DFT results

ZrCoSiGe (space group R3m), As substitutional on Si (AsSi), 25% As substitution by LDA → D(E) averaged from about 0.4 eV below to about 0.4 eV above E_F 0.540 states/eV per atom